With LDA, we obtain for VNi3Se4 (space group P-43m, #215) a DOS within ~0.4 eV of EF of 0.866 states/eV per atom.

Calculations on Al replacing Zn (Al_Zn) in BaPtZn (space group P6_3/mmc, #194) (6.25% Al) with PBEsol yield a DOS within ~0.4 eV of EF of 0.431 states/eV per atom.

With EV93, we obtain for a neutral Li interstitial defect (Li_i) in CsVS2O8 (space group P-3, #147) (36-atom cell) a M_tot per cell of 7 μ_B and a maximum atom-resolved spin moment of 2.166 μ_B.

Calculations on NbMoS3Se (space group Pm, #6) with LDA (remark: doubtful: it includes the strain energy of another functional's geometry) yield a formation enthalpy of -1.04 eV atom⁻¹.

Calculations on a neutral Ir vacancy in Sc4Ir2Pt (space group R-3m) (28-atom cell, from the pure elements) with MS2 (remark: doubtful: it includes the strain energy of another functional's geometry) yield a formation energy of 2.71 eV.

Calculations on Ga replacing Nb (Ga_Nb) in ferroelectric LiNbO3 (space group R3c, #161) (1 in 8) with r2SCAN-L yield a M_tot per cell of 2 μ_B and a maximum atom-resolved spin moment of 0.485 μ_B.

Calculations on Ca2YAu3 (space group Cmmm) with PBEsol (remark: without LO-TO splitting) yield a maximum zone-center phonon frequency (no LO-TO splitting) of 198 cm⁻¹.

Calculations on a neutral vacant S site (Va_S) (site 5 of 5) in Cd6S5Te (space group Cm, #8) (36-atom cell) with r²SCAN yield a theoretical widest band gap in the vicinity of the Fermi level of 1.296 eV and a theoretical energy separation between the highest filled and lowest empty states of 1.296 eV.

Calculations on CoIr3In8 (space group P422, #89) with MACE-MPA-0 (machine-learned potential) yield a G_Hill of 40.22 GPa, a polycrystalline Young's modulus (Hill) of 101.4 GPa, a highest zone-center phonon frequency of the computed cell of 173.1 cm⁻¹, an energy relative to the composition-weighted average of IrIn2 and CoIn2 in their I4/mcm forms of -2.552 meV per atom, a Hill-averaged Poisson ratio of 0.260 and a longitudinal wave speed cL in a polycrystal of 3.425 km/s.

Calculations on LaInO3 (010) (space group P2_1/m, #11) (6.1 Å film) with r2SCAN+SOC (remark: doubtful: it includes the strain energy of another functional's geometry) yield a specific surface energy of 0.98 J/m^2.

Calculations on BaCuO6I (space group P312, #149) with r2SCANh yield a theoretical widest band gap in the vicinity of the Fermi level of 2.184 eV, a theoretical energy separation between the highest filled and lowest empty states of 2.184 eV and a maximum atom-resolved spin moment of 1.065 μ_B.

Calculations on a neutral Nb antisite on the Au site (Nb_Au) in Nb2Ru2Au (space group P4/mbm, #127) (30-atom cell) with r²SCAN yield an average outward displacement of the defect's nearest neighbors of 0.005 Å and a greatest distance moved by any host atom of 0.169 Å.

With r²SCAN, we obtain for CoAl (space group P2_13, #198) a volumetric mass density of 6.066 g/cm^3, an average distance from each atom to its closest neighbor of 2.356 Å, a length of lattice vector a of 4.548 Å and an average distance between Co and its 7 nearest neighbours of 2.438 Å. As measured, CoAl (B2, Pm-3m) has a density of 6.14 g/cm³ (from lattice parameters).

With r²SCAN, we obtain for B replacing P (B_P) in BaIrP (space group P2_13, #198) (1 in 8) a DOS within ~0.4 eV of EF of 0.421 states/eV per atom.

Calculations on Au3Ag2In3 (space group P6_3/mcm, #193) with r²SCAN yield a length of lattice vector a of 8.102 Å and a c-axis lattice parameter of 5.782 Å.

Calculations on FeCo3Ga2 (space group P-3m1, #164) with PBEsol+DMFT yield a largest long-lived d-shell local moment in the paramagnetic state of 2.558 μ_B and a max. instantaneous d moment of 2.765 μ_B.